Computed values

Within PET-OMat-S+D3(BJ) (machine-learned potential), ordered Ge0.2Si0.8C (space group I-4m2, No. 119) (under uniaxial strain of +1.2% in the [110] direction) is found to have a total energy per atom referenced to zero strain of 1.573 meV per atom and a longitudinal stress in uniaxial tension (+) or compression (−) of 3.910 GPa. Within SevenNet-0 (machine-learned potential), NiPdSi2 (space group Pmn21, No. 31) (under uniaxial strain of -1.5% in the [010] direction) (remark: doubtful: it relaxed to a cell whose proportions differ from the given one's by over 8%) is found to have a total energy per atom referenced to zero strain of 0.874 meV per atom and a longitudinal stress in uniaxial tension (+) or compression (−) of -1.355 GPa. Within MACE-MPA-0 (machine-learned potential), zinc-blende GaN (space group F-43m, No. 216) (ε_biax = +0.8% in the (001) plane) is found to have a total energy per atom referenced to zero strain of 0.992 meV per atom and a half-trace of the in-plane stress tensor (compression negative) of 1.693 GPa. Within PBEsol, Co4GeSi3 (space group R3) (+1.5% uniaxial strain along [0001], other dimensions held) is found to have a total energy per atom referenced to zero strain of 2.678 meV per atom and a longitudinal stress in uniaxial tension (+) or compression (−) of 5.442 GPa.